First-principles data

- gaseous GaMe(PH3), name: methyl(phosphine)gallium: ωB97X-D3(BJ) Ga–C separation 2.058 Å, Ga–P separation 3.056 Å, carbon–gallium–phosphorus angle 77 degrees
- zinc-blende ZnS(110), with one H2S for each top Zn, a third of them split into SH and H, Hf atom (in Cl3Hf; bonded to 3 Cl, and to 3 S of the surface) of the adsorbed product of the step S-H* + HfCl4 → S-HfCl3* + HCl, at a coverage of 0.82/nm²: r²SCAN on r²SCAN+rVV10 geometries (remark: the surface is metastable, as it has a lower form; the product may have lower forms) ground-state Bader charge of Hf 2.33 e